Relaxed structures from a DFT study of the ligand transfer Cl* + Si(CH3)3(NMe2) → NMe2* + SiCl(CH3)3, which hands NMe2 to a top Cu atom (originally bonded to 3 Cl) on CuCl(110)

They can include metastable forms and reference structures, such as a clean host or a free molecule. Learned potentials proposed many of the starting structures, and made any amorphous part.

A slab (C5Cl40Cu40H15NSi), relaxed in r2SCAN+rVV10 with the first 32 atoms held:
102
Lattice="13.0353 0 0 -4.3451 12.2898 0 0 0 27.5" pbc="T T F"
Cl 12.092 0.632 6
Cl 7.573 3.756 6.148
Cl -0.889 9.803 6.06
Cl 0.627 3.82 6.333
Cl 3.107 6.953 6.313
Cl 5.099 0.715 6.448
Cl 9.608 7.147 6.45
Cl 5.309 10.296 6.463
Cu 8.016 5.711 7.099
Cu 1.366 5.764 7.077
Cu 10.294 0.225 7.222
Cu 11.758 2.483 7.181
Cu 5.871 2.699 7.224
Cu 3.611 8.974 7.188
Cu -2.691 9.455 7.328
Cu -1.094 11.67 7.266
Cu 2.145 3.43 7.918
Cu 6.045 8.844 7.964
Cu 6.531 0.424 8.143
Cu -1.965 7.074 8.071
Cl 1.945 0.923 8.221
Cl 4.275 4.064 8.2
Cu 4.342 6.754 8.201
Cu 12.612 0.35 8.257
Cu 8.169 3.28 8.26
Cl 10.572 4.003 8.264
Cu -0.366 9.421 8.283
Cl 8.449 10.142 8.255
Cl 1.986 10.181 8.281
Cl 8.697 0.835 8.622
Cl 6.624 6.789 8.587
Cl 0.17 7.002 8.607
Cu 11.832 2.799 9.715
Cu 3.244 8.935 9.698
Cu 5.415 2.875 9.757
Cu 3.254 0.097 9.894
Cu -3.239 9.317 9.868
Cl 1.015 3.714 10.067
Cl 5.383 9.903 10.14
Cl 5.444 0.69 10.245
Cl 9.836 6.985 10.17
Cl 7.509 3.876 10.324
Cl 3.28 6.76 10.286
Cl -1.117 10.052 10.345
Cl 11.833 0.626 10.36
Cu 1.123 5.904 10.698
Cu 5.088 12.043 10.742
Cu 7.809 6.142 10.791
Cl 11.057 3.933 11.839
Cl 2.095 9.83 11.794
Cl 2.202 0.863 11.959
Cl 8.587 9.97 11.966
Cu 2.176 3.67 12.088
Cl 4.459 3.662 12.087
Cl -0.204 7.035 12.195
Cu 6.226 9.515 12.22
Cu 0.098 0.228 12.343
Cl 8.771 1.248 12.289
Cu 8.885 4.108 12.271
Cu 10.47 6.297 12.272
Cl 6.295 7.048 12.254
Cu 2.928 11.865 12.318
Cu -0.098 9.423 12.423
Cu 3.913 5.779 12.465
Cu -0.824 2.537 13.229
Cu 1.497 5.849 13.245
Cu 3.804 9.552 13.19
Cu 5.355 11.71 13.246
Cu -0.684 11.87 13.161
Cu 8.16 6.377 13.298
Cu 9.699 8.583 13.275
Cl 5.621 0.482 13.723
Cl 0.896 3.804 13.995
Cl 7.52 4.101 14.01
Cl 3.13 7.253 13.954
Cl 11.731 0.556 14.06
Cu 5.672 2.771 14.12
Cl -1.485 9.983 14.079
Cl 5.604 9.827 14.442
Cl 10 6.776 14.511
H 3.007 2.053 15.01
H 3.376 4.452 15.012
H 4.835 5.141 15.73
C 3.586 2.026 15.936
N 4.667 3.036 15.886
C 4.063 4.384 15.856
H 4.011 1.027 16.045
H 7.66 1.681 15.987
H 6.489 0.503 16.582
H 7.235 4.794 16.593
C 7.01 1.43 16.829
H 2.902 2.215 16.772
H 3.492 4.599 16.77
Si 5.844 2.823 17.236
C 6.763 4.421 17.501
H 7.646 1.233 17.697
H 6.115 5.202 17.903
H 7.556 4.247 18.233
H 4.425 1.425 18.747
C 4.891 2.411 18.792
H 4.108 3.143 19.003
H 5.574 2.413 19.645

A slab (C5Cl40Cu40H15NSi), relaxed in r2SCAN+rVV10 with the first 32 atoms held:
102
Lattice="13.0353 0 0 -4.3451 12.2898 0 0 0 27.5" pbc="T T F"
Cl 12.092 0.632 6
Cl 7.573 3.756 6.148
Cl -0.889 9.803 6.06
Cl 0.627 3.82 6.333
Cl 3.107 6.953 6.313
Cl 5.099 0.715 6.448
Cl 9.608 7.147 6.45
Cl 5.309 10.296 6.463
Cu 8.016 5.711 7.099
Cu 1.366 5.764 7.077
Cu 10.294 0.225 7.222
Cu 11.758 2.483 7.181
Cu 5.871 2.699 7.224
Cu 3.611 8.974 7.188
Cu -2.691 9.455 7.328
Cu -1.094 11.67 7.266
Cu 2.145 3.43 7.918
Cu 6.045 8.844 7.964
Cu 6.531 0.424 8.143
Cu -1.965 7.074 8.071
Cl 1.945 0.923 8.221
Cl 4.275 4.064 8.2
Cu 4.342 6.754 8.201
Cu 12.612 0.35 8.257
Cu 8.169 3.28 8.26
Cl 10.572 4.003 8.264
Cu -0.366 9.421 8.283
Cl 8.449 10.142 8.255
Cl 1.986 10.181 8.281
Cl 8.697 0.835 8.622
Cl 6.624 6.789 8.587
Cl 0.17 7.002 8.607
Cu 11.829 2.8 9.718
Cu 3.25 8.937 9.697
Cu 5.385 2.874 9.773
Cu 3.26 0.106 9.892
Cu -3.237 9.316 9.866
Cl 1.008 3.712 10.067
Cl 5.388 9.897 10.14
Cl 5.45 0.685 10.248
Cl 9.831 6.985 10.168
Cl 7.503 3.869 10.326
Cl 3.278 6.76 10.283
Cl -1.117 10.055 10.344
Cl 11.83 0.624 10.359
Cu 1.118 5.904 10.689
Cu 5.097 12.042 10.735
Cu 7.811 6.128 10.793
Cl 11.035 3.927 11.842
Cl 2.095 9.819 11.792
Cl 2.201 0.858 11.955
Cl 8.596 9.967 11.97
Cu 2.178 3.68 12.085
Cl 4.454 3.657 12.072
Cl -0.208 7.034 12.188
Cu 6.235 9.507 12.218
Cu 0.099 0.23 12.346
Cl 8.763 1.242 12.284
Cu 8.857 4.098 12.283
Cu 10.464 6.284 12.264
Cl 6.299 7.038 12.257
Cu 2.933 11.85 12.306
Cu 3.911 5.775 12.448
Cu -0.107 9.423 12.416
Cu -0.825 2.539 13.228
Cu 1.497 5.861 13.238
Cu 3.806 9.539 13.186
Cu 5.349 11.702 13.239
Cu -0.688 11.872 13.155
Cu 8.164 6.381 13.301
Cu 9.721 8.588 13.276
Cl 5.632 0.452 13.731
Cl 11.72 0.555 14.05
Cl 0.887 3.816 13.985
Cl 7.521 4.089 14.049
Cl 3.139 7.246 13.953
Cl -1.469 9.983 14.094
Cu 5.751 2.703 14.201
Cl 5.607 9.822 14.436
Cl 10.009 6.768 14.501
H 2.997 2.063 14.9
H 3.459 4.453 14.917
C 4.075 4.359 15.813
H 4.879 5.09 15.753
C 3.514 2.018 15.862
N 4.629 2.992 15.885
H 3.897 1.005 15.999
H 7.515 1.461 16.187
H 6.223 0.373 16.692
H 2.785 2.234 16.652
H 3.439 4.591 16.68
H 7.286 4.567 16.718
C 6.792 1.259 16.981
Si 5.704 2.733 17.307
C 6.71 4.271 17.596
H 7.35 1.016 17.89
H 6.089 5.114 17.904
H 7.42 4.076 18.405
H 4.107 1.46 18.752
C 4.633 2.415 18.808
H 3.888 3.201 18.953
H 5.259 2.393 19.703

A slab (C5Cl40Cu40H15NSi), relaxed in r2SCAN+rVV10 with the first 32 atoms held:
102
Lattice="13.0353 0 0 -4.3451 12.2898 0 0 0 27.5" pbc="T T F"
Cl 12.092 0.632 6
Cl 7.573 3.756 6.148
Cl -0.889 9.803 6.06
Cl 0.627 3.82 6.333
Cl 3.107 6.953 6.313
Cl 5.099 0.715 6.448
Cl 9.608 7.147 6.45
Cl 5.309 10.296 6.463
Cu 8.016 5.711 7.099
Cu 1.366 5.764 7.077
Cu 10.294 0.225 7.222
Cu 11.758 2.483 7.181
Cu 5.871 2.699 7.224
Cu 3.611 8.974 7.188
Cu -2.691 9.455 7.328
Cu -1.094 11.67 7.266
Cu 2.145 3.43 7.918
Cu 6.045 8.844 7.964
Cu 6.531 0.424 8.143
Cu -1.965 7.074 8.071
Cl 1.945 0.923 8.221
Cl 4.275 4.064 8.2
Cu 4.342 6.754 8.201
Cu 12.612 0.35 8.257
Cu 8.169 3.28 8.26
Cl 10.572 4.003 8.264
Cu -0.366 9.421 8.283
Cl 8.449 10.142 8.255
Cl 1.986 10.181 8.281
Cl 8.697 0.835 8.622
Cl 6.624 6.789 8.587
Cl 0.17 7.002 8.607
Cu 11.835 2.796 9.712
Cu 3.245 8.94 9.697
Cu 5.31 2.86 9.8
Cu 3.272 0.162 9.902
Cu -3.227 9.329 9.867
Cl 1.011 3.708 10.065
Cl 5.395 9.886 10.149
Cl 9.822 6.994 10.158
Cl 5.472 0.676 10.268
Cl 7.482 3.864 10.314
Cl 3.288 6.768 10.29
Cl -1.115 10.081 10.338
Cl 11.842 0.62 10.362
Cu 1.135 5.902 10.675
Cu 5.104 12.03 10.73
Cu 7.803 6.12 10.779
Cl 11.036 3.93 11.818
Cl 2.097 9.831 11.805
Cl 2.223 0.857 11.984
Cl 4.441 3.663 12.034
Cl 8.609 9.961 11.977
Cu 2.177 3.677 12.101
Cu 8.842 4.095 12.216
Cu 10.491 6.281 12.236
Cl -0.205 7.052 12.162
Cu 6.248 9.484 12.223
Cu 0.115 0.219 12.339
Cl 8.784 1.229 12.28
Cl 6.319 7.018 12.284
Cu 2.939 11.856 12.317
Cu -0.121 9.445 12.401
Cu 3.889 5.746 12.484
Cu -0.862 2.517 13.201
Cu 1.472 5.858 13.231
Cu 3.814 9.533 13.187
Cu 5.367 11.686 13.238
Cu -0.645 11.911 13.201
Cu 8.203 6.39 13.283
Cu 9.762 8.59 13.271
Cl 5.68 0.471 13.805
Cl 3.117 7.234 13.95
Cl 0.834 3.822 13.958
Cl 11.734 0.536 14.051
Cl 7.643 4.041 14.081
Cl -1.449 10.003 14.102
Cl 5.612 9.802 14.44
Cu 6 2.63 14.542
Cl 10.045 6.756 14.483
H 3.16 2.384 14.969
H 3.534 4.104 15.14
H 5.709 5.631 15.294
C 3.495 3.152 15.671
H 4.371 0.739 16.206
N 4.834 2.801 16.189
C 5.425 5.707 16.345
H 4.416 6.123 16.388
H 2.752 3.224 16.476
H 7.883 3.385 16.793
H 6.096 6.431 16.817
C 4.742 1.503 16.892
H 5.726 1.194 17.243
Si 5.534 4.083 17.245
H 4.056 1.565 17.744
C 7.275 3.583 17.677
H 7.753 4.396 18.229
H 7.299 2.7 18.318
H 3.467 4.38 18.617
C 4.525 4.198 18.818
H 4.605 3.304 19.438
H 4.887 5.04 19.414

A slab (C2Cl39Cu40H6N), relaxed in r2SCAN+rVV10 with the first 32 atoms held:
88
Lattice="13.0353 0 0 -4.3451 12.2898 0 0 0 27.5" pbc="T T F"
Cl 12.092 0.632 6
Cl 7.573 3.756 6.148
Cl -0.889 9.803 6.06
Cl 0.627 3.82 6.333
Cl 3.107 6.953 6.313
Cl 5.099 0.715 6.448
Cl 9.608 7.147 6.45
Cl 5.309 10.296 6.463
Cu 8.016 5.711 7.099
Cu 1.366 5.764 7.077
Cu 10.294 0.225 7.222
Cu 11.758 2.483 7.181
Cu 5.871 2.699 7.224
Cu 3.611 8.974 7.188
Cu -2.691 9.455 7.328
Cu -1.094 11.67 7.266
Cu 2.145 3.43 7.918
Cu 6.045 8.844 7.964
Cu 6.531 0.424 8.143
Cu -1.965 7.074 8.071
Cl 1.945 0.923 8.221
Cl 4.275 4.064 8.2
Cu 4.342 6.754 8.201
Cu 12.612 0.35 8.257
Cu 8.169 3.28 8.26
Cl 10.572 4.003 8.264
Cu -0.366 9.421 8.283
Cl 8.449 10.142 8.255
Cl 1.986 10.181 8.281
Cl 8.697 0.835 8.622
Cl 6.624 6.789 8.587
Cl 0.17 7.002 8.607
Cu 5.104 2.64 9.685
Cu 3.266 8.934 9.705
Cu 11.744 2.795 9.759
Cu -1.116 12.259 9.818
Cu -3.174 9.488 9.892
Cl 0.983 3.698 10.007
Cl 9.876 7.08 10.133
Cl 5.426 9.865 10.124
Cl 5.455 0.563 10.302
Cl 7.429 3.85 10.308
Cl 3.201 6.733 10.267
Cl 11.946 0.647 10.417
Cl -1.01 10.012 10.414
Cu 7.804 6.248 10.588
Cu 5.44 12.058 10.727
Cu 1.116 5.55 11.256
Cu 9.126 4.356 11.549
Cl 2.396 0.876 11.916
Cl 4.603 3.725 11.872
Cl 2.357 9.795 11.884
Cl 11.182 3.931 11.971
Cl 8.657 9.961 11.969
Cu 1.629 3.161 12.165
Cu 10.701 6.297 12.171
Cl 6.333 6.952 12.22
Cu 6.32 9.439 12.172
Cl 8.512 0.822 12.259
Cl -0.112 7.069 12.267
Cu 3.469 5.616 12.36
Cu 0.189 9.441 12.501
Cu 1.977 11.913 12.539
Cu 0.378 0.92 12.634
Cu 8.31 6.533 13.002
Cu 9.807 8.587 13.234
Cu 5.124 11.44 13.213
Cu 3.957 9.065 13.311
Cu 3.465 3.42 13.717
Cu 1.541 4.983 13.741
Cu -0.198 11.573 13.779
Cu -0.23 3.04 13.945
Cl 3.1 7.026 14.044
Cl 5.458 0.927 14.105
Cl 11.831 1.034 14.052
Cl -1.365 9.809 14.131
Cl 9.939 6.689 14.404
Cl 5.77 9.78 14.425
H 2.326 1.16 15.054
Cl -0.145 4.851 15.16
N 3.142 3.054 15.443
C 2.347 1.918 15.839
H 1.311 2.196 16.092
H 3.714 4.951 16.135
C 3.155 4.076 16.466
H 2.786 1.465 16.74
H 2.145 4.386 16.765
H 3.649 3.671 17.361

A slab (C5Cl40Cu40H15NSi), relaxed in r2SCAN+rVV10 with the first 32 atoms held:
102
Lattice="13.0353 0 0 -4.3451 12.2898 0 0 0 27.5" pbc="T T F"
Cl 12.092 0.632 6
Cl 7.573 3.756 6.148
Cl -0.889 9.803 6.06
Cl 0.627 3.82 6.333
Cl 3.107 6.953 6.313
Cl 5.099 0.715 6.448
Cl 9.608 7.147 6.45
Cl 5.309 10.296 6.463
Cu 8.016 5.711 7.099
Cu 1.366 5.764 7.077
Cu 10.294 0.225 7.222
Cu 11.758 2.483 7.181
Cu 5.871 2.699 7.224
Cu 3.611 8.974 7.188
Cu -2.691 9.455 7.328
Cu -1.094 11.67 7.266
Cu 2.145 3.43 7.918
Cu 6.045 8.844 7.964
Cu 6.531 0.424 8.143
Cu -1.965 7.074 8.071
Cl 1.945 0.923 8.221
Cl 4.275 4.064 8.2
Cu 4.342 6.754 8.201
Cu 12.612 0.35 8.257
Cu 8.169 3.28 8.26
Cl 10.572 4.003 8.264
Cu -0.366 9.421 8.283
Cl 8.449 10.142 8.255
Cl 1.986 10.181 8.281
Cl 8.697 0.835 8.622
Cl 6.624 6.789 8.587
Cl 0.17 7.002 8.607
Cu 11.857 2.808 9.703
Cu 3.299 8.992 9.707
Cu 5.448 2.934 9.777
Cu -3.217 9.337 9.864
Cu -1.259 12.185 9.874
Cl 1.035 3.734 10.062
Cl 5.436 9.892 10.135
Cl 5.307 0.712 10.211
Cl 9.837 6.979 10.166
Cl 7.534 3.829 10.342
Cl 3.278 6.798 10.293
Cl 11.854 0.636 10.373
Cl -1.065 9.964 10.385
Cu 1.107 5.933 10.688
Cu 5.292 12.085 10.721
Cu 7.834 6.105 10.799
Cl 11.079 3.913 11.81
Cl 2.183 0.832 11.934
Cl 2.265 9.933 11.855
Cl 8.623 9.958 11.967
Cu 2.192 3.662 12.076
Cl 4.473 3.679 12.124
Cl -0.179 7.087 12.194
Cu 6.265 9.452 12.205
Cu 1.748 12.176 12.244
Cl 8.407 0.818 12.284
Cu 8.928 4.025 12.252
Cu 10.515 6.284 12.253
Cl 6.332 6.991 12.276
Cu 0.115 0.198 12.434
Cu 3.868 5.785 12.45
Cu 0.152 9.629 12.527
Cu -0.837 2.515 13.226
Cu 1.435 5.818 13.225
Cu 3.917 9.388 13.233
Cu 5.343 11.585 13.25
Cu -0.668 11.956 13.233
Cu 8.204 6.278 13.31
Cu 9.716 8.547 13.254
Cl 11.647 0.551 14.036
Cl 0.894 3.757 13.969
Cl 7.64 4.031 14.024
Cl 3.087 7.216 13.975
Cl -1.43 9.983 14.033
Cl 5.366 0.823 14.151
Cu 5.518 3.102 14.353
Cl 10.054 6.766 14.498
Cl 5.718 9.739 14.461
H 3.191 4.766 15.296
H 5.342 5.885 15.308
H 3.021 3.122 15.921
N 4.96 3.958 16.106
C 3.487 4.09 16.098
H 7.353 1.689 16.226
C 5.551 5.313 16.214
H 6.632 5.245 16.336
H 4.207 0.93 16.614
H 7.954 3.188 16.931
H 3.112 4.505 17.044
C 7.283 2.344 17.096
H 5.128 5.855 17.068
Si 5.535 2.88 17.436
C 4.373 1.432 17.568
H 3.405 1.725 17.977
H 7.655 1.791 17.964
H 4.808 0.697 18.251
C 5.48 3.849 19.037
H 6.234 4.636 19.073
H 4.504 4.309 19.21
H 5.672 3.174 19.875
